monoclinic HfO2 (space group P21/c), vacancy of O next to interstitial H, on the O site with 3 Hf neighbours at a mean 2.08 Å, net spin 1 μB at charge +2 and 0 μB at charge +1, in a metastable form at charge +1; HISS (remark: one charge is never the lowest (negative U); the pair isn't bound at some charges; this method missed its lab check); trap level E_t − E_v (+2/+1) 4.62 eV; trap depth E_c − E_t (+2/+1) 1.95 eV
theta-aluminum oxide, (Si_Al–Si_Al) defect complex, in its lowest form at each charge; HSE (remark: the pair may not be bound; its two charges lie on unlike sites or axes; not checked against measurements); trap level E_t − E_v (+2/0) 5.28 eV; pressure derivative of the (+2/0) level position above the valence-band maximum 4 meV/GPa; pressure coefficient of the energy separation from the (+2/0) level up to the CBM 42 meV/GPa
β-silicon nitride, (v_N–C_Si) defect complex, on the N site with 3 Si neighbours at a mean 1.73 Å, net spin 1 μB at charge 0 and 0 μB at charge -1, in a metastable form at charge -1; HISS (remark: this method missed its lab check); acceptor ionization energy (0/-1) 4.74 eV; trap depth E_c − E_t (0/-1) 1.89 eV
alpha-quartz silicon dioxide, (v_O–C_Si) defect complex, net spin 1 μB at charge +1 and 0 μB at charge 0, in a metastable form at charge 0; HSE (remark: one charge is never the lowest (negative U)); trap level E_t − E_v (+1/0) 3.36 eV; donor ionization energy (+1/0) 4.47 eV
zincblende aluminium phosphide (space group F-43m), point defect Cu_Al; DD-RSH-CAM (remark: less sure for a partly filled d or f shell; this method missed its lab check); acceptor ionization energy (0/-1) 0.63 eV; trap depth E_c − E_t (0/-1) 1.86 eV; trap level E_t − E_v (-1/-2) 1.96 eV; trap depth E_c − E_t (-1/-2) 0.53 eV
tetragonal rutile SnO2, Re substituting for Sn, net spin 2 μB at charge +1 and 3 μB at charge 0; DD-r2SCAN; trap level E_t − E_v (+1/0) 2.83 eV; donor ionization energy (+1/0) 1.16 eV
Pd adatom on freestanding monolayer 1T-PtS₂; r2SCAN+rVV10 (remark: such values missed their lab check); trap level E_t − E_v (+1/0) 0.29 eV; donor ionization energy (+1/0) 1.78 eV; defect level ε(+1/0) with respect to the vacuum level -6.39 eV; acceptor ionization energy (0/-1) 2.14 eV; trap depth E_c − E_t (0/-1) -0.07 eV; defect level ε(0/-1) with respect to the vacuum level -4.54 eV
orthorhombic tantalum(V) nitride (space group Cmcm), point defect Pb_Ta, on the 8f site with 6 N neighbours at a mean 2.09 Å; r2SCAN with HSE06 band edges (remark: spin-orbit coupling matters here, and is left out; a charge may not be stable; this method missed its lab check); trap level E_t − E_v (-1/-3) 2.13 eV; trap depth E_c − E_t (-1/-3) 0.14 eV